Computed values

Task: estimate the r2SCAN meta-GGA result for TiCuZnIn (Pmmm).
Answer: ε_2^inter(0.5 eV) 74, ε_2^inter(0.75 eV) 65, ε_2^inter(1 eV) 38, ε_2^inter(1.25 eV) 25, ε_2^inter(1.5 eV) 20 and ε_2^inter(2 eV) 11